First-principles data

crystal  symmetry  system  theory  remark  segregation energy at the site closest to the fault plane (relative to the bulk hexagonal site, negative if bound) [eV]
SiC (carborundum)  P63mc, No. 186  S_C at the (0001) double Shockley stacking fault (2SSF) of type (6,2), 4H, Zhdanov sequence towards the Si face, q = 0  PBEsol on rescaled r2SCAN geometries (VASP)  not checked against measurements; the charge may not stay on the guest; a lower structure may be missing  -1.202